Simulation summary

Task: estimate the GGA-PBE result for hexagonal InFeO3 (P63/mmc).
Answer: magnetic moment 0.90 μB/atom